Within r2SCAN+rVV10, MoSSe bilayer, AbA AbA stacked, layers S-Mo-Se (lower) and Se-Mo-S (upper) counted from the bottom (+4% equibiaxial strain, bottom-up stacking notation, uppercase anions) (remark: not checked against measurements) is found to have an energy relative to AbA BcB stacking of 75.27 meV per unit cell and an interlayer spacing between the facing atomic planes of 3.880 Å.